crystal, space group, case, method, remark, result, experiment
RhAsS, P213, -, HSEsol, -, calculated band-gap energy 1.9 eV, RhAsS (phase not stated): band gap = 1.2 eV
Hf4ZrS10, P-3m1, "neutral S vacancy (site 2 of 5), 60-atom cell", rVV10, "doubtful: the moment doesn't fit the electron count, so bands are partly filled on this k-mesh", calculated largest energy gap near the Fermi level 0.441 eV; calculated electronic gap between occupied and empty levels 0.000 eV, -
RuCo2Cu, I-4m2, -, DFT (PBEsol), doubtful, compression modulus 234 GPa, -
(10-10) IrF3 surface, R-3c, 4.3-Å-thick slab, r²SCAN+rVV10, doubtful: it includes the strain energy of another functional's geometry, surface energy σ 1.3 J/m2, -